First-principles data

DFT-r2SCAN run on Sn3In3La2 (#99) finished: density = 7.38 g/cm³, energy above competing phases = 2 meV/atom, cohesive energy = 3.70 eV/atom, states at Fermi level = 0.52 per eV per atom
band alignment (HSE06, as a correction to r²SCAN) run on SrZrTeO6 (P312), (0001) surface finished: barrier for electrons from InP by HSE06 = 2.58 eV, barrier for holes from InP by HSE06 = 0.65 eV, limiting barrier from InP by HSE06 at the most stable face = 0.65 eV
r²SCAN+rVV10 run on CdAg2S2 (#14), (10-1) facet (remark: perhaps lowered by a distortion) finished: surface energy = 0.52 J/m²
DFT-r2SCAN run on Ga3Ni5 (#65), (110) facet, spin polarization neglected finished: work function = 4.73 eV
DFT-r2SCAN run on NbZr15O32 (#23) finished: volume = 11.3 Å³ per atom
DFT-r2SCAN run on GaNb5Sb2 (#140), (211) facet finished: surface energy = 1.78 J/m²
DFT-HSE06 run on Al8Ag7KO16 (#187) finished: net moment = 0.00 μB per atom
DFT-r2SCAN run on Bi4NiLa2 (#115) finished: net moment = 0.00 μB per atom
derived from a search for surface states (r²SCAN) run on Cd2SrP2 (#164) (remark: may differ on a face or cut of like energy) finished: share of the crystal's semilocal gap that the face keeps = 100 %
DFT-r2SCAN run on IrAl3 (P63/mmc), (10-11) surface finished: surface energy = 1.31 J/m²
r²SCAN+D4 run on alpha-antimony telluride finished: step in the vacuum level across a free layer = 0.00 eV
DFT-r2SCAN run on CrB (chromium monoboride) (#63) finished: net moment = 0.00 μB per atom
r²SCAN+U, with faces that a learned potential relaxed and DFT didn't run on KBrF4 (potassium tetrafluorobromate) (#140), face: (0 0 1) finished: formation energy of a 5 nm particle, from slabs that a learned potential relaxed and DFT didn't = -1.724 eV per atom
DFT-r2SCAN run on AlW2 (#164), (11-20) facet (remark: on (11−20), next to Al and W) finished: energy of N2's fragments side by side in r2SCAN = -3.24 eV
DFT-r2SCAN run on Ga2AsSe (#123), (110) facet finished: surface energy = 0.29 J/m²
RPBE run on SrPd6As4 (P-6m2) (remark: +4.73 eV and +4.24 eV on other faces) finished: adsorption energy of C less that of CO by RPBE = 4.70 eV
DFT-HSE06 run on Cu2GeTeS2 (#9) finished: theoretical least direct gap = 1.29 eV, theoretical band gap with spin-orbit coupling = 1.14 eV
DFT-r2SCAN run on Sn2Ni2Nd (#129), (103) facet, spin polarization neglected finished: surface energy = 1.19 J/m²
r²SCAN, without spin-orbit coupling, at 300 K run on B4C (boron carbide) (#8) finished: density-of-states mass of the electrons = 1.85 mₑ, density-of-states mass of the holes = 0.64 mₑ
DFT-r2SCAN run on Rh3CeB2 (#191), (20-21) facet finished: surface energy = 1.84 J/m²
r²SCAN+rVV10 run on CaZr3N4 (I4/mmm) finished: density = 6.22 g/cm³, energy above competing phases = 47 meV/atom, cohesive energy = 6.81 eV/atom, states at Fermi level = 0.25 per eV per atom
DFT-r2SCAN run on BiAuNa2 (#63), neutral Bi vacancy finished: change of the net moment by a vacancy = 0.00 μB
DFT-HSE06 run on H3AsO3 (arsenous acid) (#146) finished: theoretical least direct gap = 6.61 eV, theoretical band gap with spin-orbit coupling = 6.36 eV, density = 2.20 g/cm³, energy above competing phases = 22 meV/atom
DFT-r2SCAN run on Zr4N (#64) finished: surface energy of the lowest termination of the easiest face = 1.71 J/m², work function of the lowest termination of the easiest face = 3.35 eV